DFT results

Formula & Case & Functional & Remark & Shortest Ge-Se distance (Ge with 5 neighbors) [Å] & Longest Ge-Se distance (Ge with 5 neighbors) [Å] \\
\hline
monolayer of GeSe isostructural with SnS & at -2% strain along the zigzag axis with the other axis held, uniform polarization reversal at fixed lattice, at the transition state & r2SCAN+rVV10 & not checked against measurements & 2.47 & 3.35 \\